First-principles data

compound & case & functional & remark & result \\
\hline
vacuum-separated HfO$_{2}$ (110) slab containing 8 cation planes and constructed from the non-centrosymmetric orthorhombic structure (space group Pca2_1) & polar axis [001], H$_{2}$O-covered surfaces (2 H$_{2}$O/36 Å² each) & r2SCAN on r2SCAN+rVV10 geometries & not checked against measurements; sensitive to the arrangement of H & magnitude of the difference between its faces' vacuum levels 0.01 eV \\
Cl-adsorbed Mo(100) (θ = 15.2 Cl/nm², initially adsorbate-free surface) & reaction 1/2 Cl2(g) → Cl(surface), surface area of 0.79 nm² per cell & r2SCAN+rVV10 & this method missed its lab check; a rebuilt layer, which a real surface needn't reach; r2SCAN+rVV10's magnetism here may be an artefact & mean reaction energy (from zero up to this coverage) -2.39 eV; mean reaction energy (from 10.1 per nm² up to this coverage) -1.06 eV \\
vacuum-separated ZrO$_{2}$ (101) slab containing 8 cation planes and constructed from the non-centrosymmetric orthorhombic structure (space group Pca2_1) & polar along c, 1×2 lateral cell, O²⁻ excess on the positive face and equal deficit on the negative face, each 1 per 74 Å² & r2SCAN+rVV10 & not checked against measurements & change from the bulk in the spacing between cation layers 7 and 8 (counted from the polarization's positive face) -8.4 % \\
loss of one H atom from adsorbed CH$_{2}$NH$_{2}$ to the surface, forming CH$_{2}$NH* and H*, on Si-terminated NbSi$_{2}$(10-12) & - & harmonic transition-state theory on r2SCAN+rVV10//rev-vdW-DF2 & the same calculation in rev-vdW-DF2 missed its lab check on barriers & log10 of the forward rate constant in s⁻¹ (200 °C) 0.7; log10 of the forward rate constant in s⁻¹ (300 °C) 2.9; log10 of the forward rate constant in s⁻¹ (400 °C) 4.4; log10 of the backward rate constant in s⁻¹ (300 °C, per site at unit coverages) 1.0 \\